Within GGA-PBEsol, one adsorbed Al atom at an A-type step (square microfacet) of Al(111) with an alternating Al–Co step edge (remark: the same calculation in r2SCAN+rVV10 missed its lab check on barriers; a lower route may have been missed; the adatom is metastable, as it's lower once it enters or rearranges the surface; it may sink or react before it hops; probably depends on the cell's size; the clean slab's structure differs between functionals; the added element's arrangement is assumed) is found to have a hopping activation energy along the base of the step of 0.574 eV.